* SrNa2SiTe4 [I222]: DFT-HSE06 theoretical VBM–CBM gap 1.87 eV